* beta-tin nitride: PBEsol G_Hill 31.35 GPa, isotropic Young's modulus in the Voigt–Reuss–Hill (VRH) scheme 86.20 GPa, elastic constant C11 142.9 GPa, elastic constant C12 108.9 GPa, elastic constant C13 71.46 GPa, elastic constant C33 257.3 GPa [experiment: Sn3N4 (γ, spinel, Fd-3m): shear modulus 64 GPa (nanoindentation)]
* zhangpeishanite (BaFCl), (100) surface plane, film 10.9 angstroms in thickness: PET-MAD-S 1.6 (machine-learned potential) surface energy γ 0.52 J/m²